Simulation summary

[r2SCAN+rVV10 with HSE06 band edges] CdS(110) [F-43m]/SiSe2(010) [Ibam] heterostructure: valence-band offset (film minus the substrate) = -0.0816 eV, conduction-band offset (film minus the substrate) = -0.628 eV
[r2SCAN+rVV10 with HSE06 band edges] NdRhO3(100) [Pnma]/CuGaSe2(110) [I-42d] heterostructure (remark: 4f levels left out): valence-band offset (film minus the substrate) = -0.502 eV, conduction-band offset (film minus the substrate) = 0.397 eV
[r2SCAN+rVV10 with HSE06 band edges] ZnO(10-10) [P6_3mc]/4H SiC(11-20) heterostructure: valence-band offset (film minus the substrate) = -1.78 eV, conduction-band offset (film minus the substrate) = -2.40 eV
[r2SCAN+rVV10 with HSE06 band edges] Mg2Si(110) [Fm-3m]/MgO(100) [Fm-3m] heterostructure: valence-band offset (film minus the substrate) = 3.33 eV, conduction-band offset (film minus the substrate) = -2.82 eV
[r2SCAN+rVV10 with HSE06 band edges] AgAlS2(101) [I-42d]/Zn2SnO4(010) [Imma] [spinel (110)] heterostructure: valence-band offset (film minus the substrate) = 0.942 eV, conduction-band offset (film minus the substrate) = 1.32 eV
[r2SCAN+rVV10 with HSE06 band edges] YF3(010) [Pnma]/ZrS3(001) [P2_1/m] heterostructure: valence-band offset (film minus the substrate) = -3.92 eV, conduction-band offset (film minus the substrate) = 4.43 eV
[r2SCAN+rVV10 with HSE06 band edges] ZnF2(100) [P4_2/mnm]/Rb2PtS2(001) [Immm] heterostructure, fit 2: valence-band offset (film minus the substrate) = -5.35 eV, conduction-band offset (film minus the substrate) = -1.60 eV
[r2SCAN+rVV10 with HSE06 band edges] ZnSe(110) [F-43m]/Ge2ON2(110) [Cmc2_1] heterostructure: valence-band offset (film minus the substrate) = 1.10 eV, conduction-band offset (film minus the substrate) = -1.02 eV
[r2SCAN+rVV10 with HSE06 band edges] RbPrSe2(10-14) [R-3m]/HfS2(0001) [P-3m1] heterostructure (remark: 4f levels left out): valence-band offset (film minus the substrate) = 1.35 eV, conduction-band offset (film minus the substrate) = 2.02 eV
[r2SCAN+rVV10 with HSE06 band edges] InF3(01-12) [R-3c]/Ta3N5(110) [Cmcm] heterostructure: valence-band offset (film minus the substrate) = -4.26 eV, conduction-band offset (film minus the substrate) = -0.0524 eV
[r2SCAN+rVV10 with HSE06 band edges] CuAlS2(110) [I-42d]/Si3Ge(112) [P-4m2] [diamond structure (110)] heterostructure: valence-band offset (film minus the substrate) = -1.47 eV, conduction-band offset (film minus the substrate) = 0.839 eV
[r2SCAN+rVV10 with HSE06 band edges] Fm-3m CaF2(111) on C2/m Zn2V2O7(110): valence-band offset (film minus the substrate) = -2.39 eV, conduction-band offset (film minus the substrate) = 3.65 eV